LDA gives a two-dimensional structure of HfPtS$_{4}$ (hafnium platinum sulfide) [C2/m] (1 ML) an E$_{vac}$ − E$_{VBM}$ of 6.04 eV.